First-principles data

Crystal; Symmetry; System; Method; Result
NbMg2O3; No. 12; -; r2SCAN meta-GGA; formation energy from the elements -2.4 eV per atom
ordered HfZrCSe0.5S0.5; No. 156; P3m1 order with 5% unlike pairs; PET-OMat-S (machine-learned potential); energy per atom referenced to the P-6m2-ordered phase with 32% unlike pairs 5.117 meV atom⁻¹